{"formula": "Pb2CdTe3", "sg": "P-3m1, no. 164", "case": "(11-20)-oriented surface, thickness t = 11.1 Å", "xc": "hybrid DFT (HSE06)", "theoretical lowest direct bandgap [eV]": 1.290}
{"formula": "CuIn2AsSe2", "sg": "I-4m2", "case": "(100) surface, 8.4 Å film", "xc": "DFT (LDA)", "theoretical lowest direct bandgap [eV]": 0.255}
{"formula": "FeSeS", "sg": "P21/c, no. 14", "xc": "DFT (r2SCAN)", "theoretical lowest direct bandgap [eV]": 1.324}
{"formula": "Ba2MgBi2", "sg": "Cmc21, no. 36", "case": "(110)-oriented surface, thickness t = 9.6 Å", "xc": "hybrid DFT (HSE06)", "theoretical lowest direct bandgap [eV]": 0.962}
{"formula": "AsO2 (arsenic dioxide)", "sg": "Pnma, no. 62", "case": "2D slab, number of layers: 1", "xc": "HSE06+D3", "theoretical lowest direct bandgap [eV]": 5.557}
{"formula": "ZrPd2O6", "sg": "P-31m, no. 162", "case": "(11-20)-oriented surface, thickness t = 10.2 Å", "xc": "hybrid DFT (HSE06)", "theoretical lowest direct bandgap [eV]": 1.847}
{"formula": "MgHN", "sg": "Ama2, no. 40", "case": "(110)-oriented surface, thickness t = 3.5 Å", "xc": "DFT (r2SCAN)", "theoretical lowest direct bandgap [eV]": 2.414}
{"formula": "In2GaAlSe6", "sg": "C2/c", "xc": "TASK", "theoretical lowest direct bandgap [eV]": 1.707}
{"formula": "Ge6SiC", "sg": "R3m, no. 160", "case": "(11-20)-oriented surface, thickness t = 9.5 Å", "xc": "DFT (r2SCAN)", "remark": "doubtful: the gap is so narrow that the bands may be crossed or inverted", "theoretical lowest direct bandgap [eV]": 0.183}
{"formula": "Hf2RuPdBi2", "sg": "I-42d, no. 122", "case": "(010)-oriented surface, thickness t = 4.5 Å", "xc": "DFT (r2SCAN)", "theoretical lowest direct bandgap [eV]": 0.330}
{"formula": "Mg2CdZn2S5", "sg": "I-4m2, no. 119", "xc": "N12", "theoretical lowest direct bandgap [eV]": 2.527}
{"formula": "Mo5Se8Te2", "sg": "Cm, no. 8", "case": "2D slab, number of layers: 1", "xc": "DFT (LDA)", "theoretical lowest direct bandgap [eV]": 1.402}
{"formula": "BeZn3Se4", "sg": "R3m", "case": "(11-20) surface, 3.9 Å film", "xc": "HISS", "theoretical lowest direct bandgap [eV]": 4.129}
{"formula": "MgAgCl3", "sg": "P-31m, no. 162", "case": "(10-10)-oriented surface, thickness t = 11.4 Å", "xc": "hybrid DFT (HSE06)", "theoretical lowest direct bandgap [eV]": 4.511}
{"formula": "HgGa4Sb4Te", "sg": "R3m", "xc": "hybrid DFT (HSE06)", "theoretical lowest direct bandgap [eV]": 0.458}
{"formula": "Bi3InS6", "sg": "P21/m, no. 11", "case": "(010)-oriented surface, thickness t = 6.0 Å", "xc": "hybrid DFT (HSE06)", "theoretical lowest direct bandgap [eV]": 2.052}